With optB88-vdW, we obtain for CdHgO2 (Pmmn) (remark: doubtful: the cell and its end members may not have kept one structure) a mixing enthalpy with respect to Pnma HgO and Pnma CdO of 62.59 meV per atom.